At the PBEsol level, the Ni-doped Σ7 (321)[-111] symmetric tilt grain boundary of fcc Cu (number of solute atoms per unit GB area = 1.05 nm⁻²) (remark: the same calculation in r2SCAN missed its lab check; the solute's site lies off the boundary plane) shows a solute segregation energy from its most stable site in bulk Cu to the most favourable segregation site (negative for exothermic segregation) of 0.01 eV.